Simulation summary

When tetragonal Li-In-Mn-Sn compound LiIn<sub>3</sub>Mn<sub>4</sub>Sn<sub>4</sub> (I4mm) is calculated with rev-vdW-DF2, the DOS within ~0.4 eV of E<sub>F</sub> is 0.648 states/eV per atom, the spin polarization near the Fermi level is -31.34 % and the maximum site-projected spin moment is 3.311 Bohr magnetons. We ran LDA on rhombohedral ordered Cd<sub>0.8</sub>Hg<sub>0.2</sub>S<sub>0.6</sub>Te<sub>0.4</sub> (R3m) and found that its atomic volume is 27.9 Å³ per atom. When tetragonal LaZnSi (lanthanum zinc silicide) (P4/nmm) is calculated with PET-OMAD-S (machine-learned potential), the softest optical mode frequency at q = 0 (negative if unstable) is 70.85 cm⁻¹. We ran LDA on rhombohedral ordered In<sub>2</sub>Si<sub>0.5</sub>Ge<sub>1.5</sub>O<sub>7</sub> (R-3m) (remark: doubtful: it includes the strain energy of another functional's geometry) and found that its formation energy per atom is -2.12 eV per atom. When trigonal CsK<sub>2</sub>I<sub>3</sub> (cesium potassium iodide) (P-3m1) is calculated with PBEsol, the calculated density is 3.490 g/cm³, the average distance from each atom to its closest neighbor is 3.569 Å and the mean separation ⟨d⟩ between cesium and its 6 closest neighbors is 3.772 Å. We ran PET-OMat-S (machine-learned potential) on tetragonal BaAl<sub>2</sub>S<sub>4</sub> (barium aluminum sulfide) (I422) and found that its Hill-averaged shear modulus G<sub>H</sub> is 17.85 GPa, its Young's modulus (Voigt–Reuss–Hill average) is 45.10 GPa, its elastic constant C<sub>11</sub> is 49.97 GPa, its elastic constant C<sub>12</sub> is 18.43 GPa, its elastic constant C<sub>13</sub> is 15.59 GPa and its elastic constant C<sub>33</sub> is 96.04 GPa. When monoclinic ordered PbSi<sub>0.5</sub>Ge<sub>1.5</sub> (Cm) (at 6 GPa) is calculated with r2SCAN+SOC, the calculated energy band gap is 0.00 eV. Experiment gives AuIn (phase not stated) a formation enthalpy of -10.8 kcal/mol, or -0.234 eV/atom (298.15 K). We ran r2SCAN on tetragonal Au-In compound AuIn (I4<sub>1</sub>/amd) and found that its formation energy per atom is -0.08 eV per atom. We ran GFN1-xTB (tight binding) on orthorhombic NbMoS<sub>4</sub> (niobium molybdenum sulfide) (Amm2) (remark: doubtful: it relaxed to a cell whose proportions differ from the given one's by over 8%) and found that its DOS within ~0.2 eV of E<sub>F</sub> is 0.798 states/eV per atom. We ran PBEsol+D3 on orthorhombic Ba<sub>2</sub>GeS<sub>4</sub> (Ama2) (remark: doubtful: it includes the strain energy of another functional's geometry) and found that its formation energy per atom is -1.54 eV per atom. We ran PBEsol on tetragonal BaFe<sub>2</sub>PAs (I4mm) (uniaxial strain ε = +0.75% along [100]) and found that its DOS within ~0.2 eV of E<sub>F</sub> is 0.567 states/eV per atom, its E(ε) − E(0) is 0.432 meV/atom and its longitudinal stress in uniaxial tension (+) or compression (−) is 1.064 GPa. When hexagonal CaCuB (calcium copper boride) (P-6m2) is calculated with N12 (remark: doubtful: it relaxed to a cell whose proportions differ from the given one's by over 8%), the elastic constant C<sub>13</sub> is 69.46 GPa, the elastic constant C<sub>33</sub> is 69.48 GPa, the elastic constant C<sub>44</sub> is 45.52 GPa, the directionally averaged bare plasma frequency is 6.660 eV, the unscreened plasma energy in the basal plane is 7.153 eV and the Drude plasma frequency for light polarized along c is 5.543 eV. We ran PBEsol+SOC on cubic ErPtP (erbium platinum phosphide) (F-43m) and found that its magnetic moment per atom is 0.89 μ_B/atom. When orthorhombic SrAg<sub>2</sub>SiS<sub>4</sub> (I222) is calculated with r2SCAN, the v<sub>t</sub> (polycrystal) is 2.127 km/s and the Debye temperature Θ<sub>D</sub> from the average sound velocity is 253.5 K. We ran r2SCAN+D3(BJ) on monoclinic FrAu<sub>2</sub>CuSe<sub>2</sub> (francium gold copper selenide) (C2/m) and found that its direction-averaged optical dielectric constant is 5.304 and its long-wavelength index of refraction (isotropic average) is 2.303. When Ti2N2O (I4/mmm) is calculated with HSE06, the calculated energy band gap is 1.74 eV.